NaTlSe2 (R3m)
functional: r²SCAN
remark: doubtful
reciprocal of the direction-averaged inverse hole effective mass: 0.614 m0

BaSrTa4O12 (P2/m)
functional: HISS
remark: doubtful
reciprocal of the direction-averaged inverse hole effective mass: 1.590 m0